| Formula | Case | Functional | Remark | Binding energy ΔEb at EF − EV(Si) = 0 (reference: F interstitial 7.2 Å into the Si, positive for a bound state) [eV] | Eb (relative to F_i at 7.2 Å depth in Si, EF = EV + Eg/2 of Si, positive if bound) [eV] | Fluorine binding energy relative to its interstitial position 7.2 Å into the silicon (Fermi energy at the conduction-band minimum of Si, positive if favourable) [eV] |
|---|---|---|---|---|---|---|
| Si dangling bond (backed by two O and one Si) with added F near the interface of SiO2 on Si(001) (model 2) | at a depth of 0.9 Å in amorphous SiO₂ from interface 1 | HSE06 | one site in one model; the defect moves or rebonds away from this site; the site was built around H, so may be tight; a lower structure may be missing; not checked against measurements | 1.56 | 2.68 | 3.09 |